* O vacancy decorated with 2 F near the interface of amorphous SiO₂ on amorphous InGaZnO₄ (model no. 2), d_int = 0.5 Å (in a-InGaZnO₄, from interface #2): HISS (remark: one site in one model; shallow levels aren't counted) q for E_VBM ≤ EF ≤ E_CBM in a-InGaZnO₄ 0.00 e